GGA-PBEsol run on Mo1 Nb4 Ta1 (P3̄m1) finished: mean atomic volume = 17.1 A^3/atom
r²SCAN run on Ag2 Mg1 S2 Se2 Si1 (Pc) finished: bulk modulus B_0 = 54 GPa